First-principles data

Within DFT (LDA), triclinic AsBi$_{6}$Sb$_{3}$Se$_{4}$ (P1) is found to have a theoretical band gap of 0.00 eV.
Within DFT-r2SCAN, tetragonal CaMgP$_{4}$Si$_{2}$ (I$\bar{4}$) is found to have a theoretical band gap of 1.44 eV.
The (001) surface of Gd2S3-type Y2O3 (Pnma) (19.2 Å film) was studied in DFT-HSE06, where its theoretical band gap equals 3.65 eV. In experiments on bulk Y2O3 (Ia-3), the band gap is 5.6 eV (approximate).
the monoclinic Ga$_{6}$P$_{5}$Sb(010) surface (Cm) (11.7 Å film) was studied in HISS, where its theoretical band gap equals 1.33 eV.
trigonal Ag$_{6}$Ba$_{2}$In (P$\bar{3}$m1) was studied in DFT-PBEsol, where its theoretical band gap equals 0.00 eV.
Within DFT-HSE06, SrC2 (C2/m) is found to have a theoretical band gap of 3.73 eV.
tetragonal AgAuCl$_{6}$Cs$_{2}$ (I4/mmm) was studied in HSE06@PBE, where its theoretical band gap equals 1.48 eV.
MgSc7Rh2Ag6 (I4mm) was studied in DFT-HSE06, where its theoretical band gap equals 0.00 eV.
Within DFT-HSE06, the hexagonal AsAuLa(11$\bar{2}$0) surface (P6$_{3}$/mmc) (6.6 Å film) is found to have a theoretical band gap of 0.00 eV.
Within DFT (LDA), Sb2Te3Se2 (Cm) is found to have a theoretical band gap of 0.00 eV.
Within DFT-HSE06, tetragonal ClCsF (I4/mmm) is found to have a theoretical band gap of 4.95 eV.
Within DFT-HSE06, monoclinic BaCo$_{4}$O$_{6}$Sr (C2/m) (remark: doubtful: the cells may differ in a second way, such as a distortion that only some of them made, so their differences needn't come from the stated change) is found to have a theoretical band gap of 2.39 eV.